Calculated properties

When cubic Rb₃Bi (space group Fm3̄m, cubic) (+1.6% uniaxial strain along [110]) is calculated with DFT (PBE) (remark: doubtful: the gap is so narrow that the bands may be crossed or inverted), the calculated Eg is 0.1 eV.

We ran DFT (r2SCAN) on Hf3ZrO8 (space group P-4m2) and found that its calculated minimum direct band gap is 4.894 eV.

When Ba₂SnO₄ (space group Pnma, orthorhombic) is calculated with DFT (PBE), the direction-averaged hole mass mh (harmonic mean) is 1.339 mₑ.

When ScGaO3 (space group R32) is calculated with DFT (r2SCAN), the ΔHf is -2.9 eV/atom.

We ran DFT (PBEsol) on YInN₂ (space group P3m1, trigonal) and found that its ΔHf is -0.9 eV/atom.

When CsNbWO6 (space group Imma) is calculated with DFT (PBE), the direction-averaged hole mass mh (harmonic mean) is 1.634 mₑ.

We ran PBE+D3(BJ) on ScSb₃Se₄Te₂ (space group R3m, rhombohedral) and found that its ΔHf is -0.5 eV/atom.

When HfWSe₂Te₂ (space group P2/m, monoclinic) is calculated with r²SCAN+rVV10 (remark: doubtful: it includes the strain energy of another functional's geometry), the ΔHf is -0.6 eV/atom.

When Ga₂AlAs₃ (space group Imm2, orthorhombic) (+1% uniaxial strain along [010]) is calculated with GFN1-xTB (tight binding), the wavenumber of the lowest-lying optical phonon at the Brillouin zone centre (negative if imaginary) is 61.15 cm^-1.

When RuAg (space group P6̄m2, hexagonal) (on the lattice of CoAg) is calculated with DFT-LDA, the magnetic moment is 0.0 Bohr magnetons per atom.

When ordered NiSi₀.₂₅Ge₀.₇₅ (space group Pm, monoclinic) (+1% uniaxial strain along [100]) is calculated with DFT (PBE), the volume is 13 Å³ per atom.

When a sheet of ZrSSe is calculated with hybrid DFT (HSE06), the ionization energy is 7.2 eV.

When wurtzite AlSb is calculated with DFT (PBE), the stiffness matrix element C33 is 104.4 GPa and the stiffness matrix element C44 is 22.99 GPa.

When Co3NiSi8 (space group R-3m) is calculated with DFT-LDA, the near-Fermi-level density of states (DOS, window half-width ≈ 0.4 eV) is 0.282 states/eV per atom.

When Zn4InCrO7 (space group P63/mmc) is calculated with PBE+U, the unit-cell parameter a is 3.337 Å and the cell parameter along the c axis is 33.44 Å.

When BaPbHf₂O₆ (space group P4/mmm, tetragonal) (-2.4% biaxial strain in the (001) plane) is calculated with r²SCAN+SOC, the effective mass of electrons is 0.86 mₑ.

We ran DFT-LDA on Hf₂ZrNbO₈ (space group P4̄m2, tetragonal) (+2.4% biaxial strain in the (001) plane, other dimensions held) (remark: doubtful: the average over energy may be far from the value at the Fermi level itself, and can even change the other way) and found that its near-Fermi-level density of states (DOS, window half-width ≈ 0.4 eV) is 0.252 states/eV per atom.

We ran PW91 on TiWN₂ (space group P6̄m2, hexagonal) (on the lattice of HfWN2) and found that its near-Fermi-level density of states (DOS, window half-width ≈ 0.2 eV) is 0.381 states/eV per atom and its mean Fermi velocity ⟨vF⟩ is 2.047 10⁵ m/s.

When CoCu (space group Pm3̄m, cubic) is calculated with MACE-MPA-0 (machine-learned potential), the stiffness matrix element C11 is 139.7 GPa, the stiffness matrix element C12 is 167.8 GPa and the stiffness matrix element C44 is 140.4 GPa.

When GaB₅N₃P₃ (space group P6̄m2, hexagonal) is calculated with optB88-vdW, the volume is 14 Å³ per atom.

When MgCdSn₂O₆ (space group R3, rhombohedral) (at 6 GPa) is calculated with DFT (PBE), the dilatation ΔV/V is -4.188 %.

When KTaO₃ (space group Pm3̄m, cubic) (+1% biaxial strain in the (001) plane) is calculated with PBE0, the calculated Eg is 4.1 eV. In the lab, unstrained KTaO3 (perovskite, Pm-3m) shows a band gap of 3.5 eV.

When Ba₃ZrTi₂O₉ (space group Pmm2, orthorhombic) (+2.4% biaxial strain in the (001) plane) is calculated with rigid-ion Morse (force field) (remark: doubtful), the volume is 14 Å³ per atom.

When LiAlF₄ (space group Cmmm, orthorhombic) is calculated with GW (G0W0@PBE), the calculated Eg is 12.1 eV.